gas-phase reaction InMe2(StBu) → InMe2(SH) + Me2C=CH2
functional: ωB97M-V//PBE0-D3(BJ)
remark: not checked against measurements
Gibbs free energy of reaction at 298 K and 1 bar: 7 kJ/mol

reaction CoCp(CO)2* → Co(cyclo[CCHCHCHCH])(CO)2* + H* on Si-terminated CoSi2(111) precovered with 5.4 CH3 per nm², A = 1.49 nm²
functional: harmonic transition-state theory on RPBE//rev-vdW-DF2
remark: the surface itself rearranges; may be too fast, as any rise to the separated fragments isn't counted
log10 of the unblocked reaction probability per gas-surface encounter at 300 °C (no blocking by the layer): -18.7

activated complex of the gas-phase reaction in which Si<sub>2</sub>Cl<sub>6</sub> silylates MoCl<sub>4</sub> to yield Mo(SiCl<sub>3</sub>)Cl<sub>3</sub> and SiCl<sub>4</sub>, reaction path with spin multiplicity 3
functional: ωB97X-D3(BJ)
forming Si–Cl bond length: 2.77 angstrom
Mayer's bond order for the nascent silicon-chlorine bond: 0.20

Ta (Im-3m), randomly placed Sb atoms on Ta sites, 12.0 per 100 lattice sites, atoms at rest, averaged over directions
functional: LDA + Kubo-Greenwood on PBEsol geometries
ρ<sub>0</sub>: 82.0 μΩ·cm
residual electrical resistivity normalized by defect concentration: 6.8 μΩ cm per % of sites

aqueous [Te(C4H3O6)(OH)4]⁻, octahedral, singlet, ligand bound by 2 alcohol O, protonated at carboxyl O; ligand, in any protonation state: L-tartrate
functional: ωB97M-V/SMD//B3LYP-D4 with no outer waters
intrinsic atomic orbital partial charge on tellurium: 2.77 e
q(L-tart), IAO: -1.94 e
average intrinsic atomic orbital (IAO) charge per OH ligand: -0.46 e
partial charge on the most positive H atom from intrinsic atomic orbital analysis: 0.425 e

3C-SiC (F-43m), Cu on Si's site, 3C polytype, charge -1, spin 1, about C3v symmetry, nucleus: Si with 4 C at 1.82 to 1.90 Å, 3.03 Å from the atom with the most spin, mean of 3 alike
functional: DD-PBE0 on HSE06 geometries
remark: the isotropic part lacks core polarization
²⁹Si Fermi contact term: -5.18 MHz
²⁹Si anisotropic HFCC A<sub>aniso</sub> (A∥ = A<sub>iso</sub> + 2A_aniso): -0.73 MHz

amorphous indium-zinc oxide (1:1 In:Zn), O atom (bonded to 4 In; 3.45 Å from the defect) at interstitial H (charge -1; as a hydroxyl; nearest metals Zn at 2.5 Å, Zn at 2.7 Å, In at 2.8 Å, In at 2.8 Å and In at 3.0 Å)
functional: HSE06 on r2SCAN geometries
remark: such values missed their lab check; a learned potential made the glass; it may ionize in a larger cell; metals trap two of the electrons, and in HSE06 such forms are almost never as stable as charge +1
¹⁷O QCC (C_Q): -2.19 MHz

(0001) surface of α-Al<sub>2</sub>O<sub>3</sub>, hydroxylated with 15.3 bridging OH per nm², reaction O-H* + O-Ga(OH)2* → (O)2Ga(OH)* + H2O (condensation; following O-H* + GaMe3 → O-GaMe2* + CH4 and then O-GaMe2* + H2O → O-GaMe(OH)* + CH4 and then O-GaMe(OH)* + H2O → O-Ga(OH)2* + CH4; the grafted Ga is bonded to one O and one OH of the surface), simulation cell of area 1.37 nm²
functional: HSE06-D3(BJ)//r2SCAN+rVV10
remark: not checked against measurements; the path ends above the lowest product, and the step's own rise may be far lower
overall E<sub>a</sub> (max. rise from any state to a later state, incl. desorption): 1.14 eV